When substitutional Sb on the Si site at the Σ3 (111)[1-10] symmetric tilt grain boundary in NiSi2 (fluorite structure) (1 solute atom per 0.88 nm²) is calculated with DFT-PBEsol (remark: not checked against measurements), the segregation energy at the most stable site, relative to a substitutional site in bulk NiSi2 (negative = favorable segregation) is -1.72 eV.